Task: estimate the rev-vdW-DF2 result for Rh(CH2CHCHCH2)Cp adsorbed on Rh(111) precovered with 7.6 CO per nm² (slab cell with a surface area of 1.57 nm²).
Answer: net charge of the adsorbed species by Bader analysis 0.66 e, ΔWF on adsorption -1.08 eV and highest harmonic vibrational frequency of the adsorbate 3173 cm-1

Q: What does rev-vdW-DF2 give for surface-bound C atom on Al-terminated NiAl(100)?
A: The net charge of the adsorbed species by Bader analysis is -2.65 e, the adsorbate-induced work function change, one adsorbate per 1.0 nm² is 0.02 eV and the highest harmonic vibrational frequency of the adsorbate is 573 cm-1.